Calculated properties

MACE-MPA-0 (machine-learned potential) gives the Nb_Hf defect in Hf₂TiCN₂ (P3̄m1) (on 1 of 8 sublattice sites) a substitution energy of 1.35 eV.

DFT-HSE06 gives the Hf_Cu defect (site 1 of 2) in kesterite-type Cu₂ZnSnS₄ (on 1 of 8 sublattice sites) a calculated widest gap near the Fermi level of 0.713 eV and a calculated gap between filled and empty levels of 0.000 eV.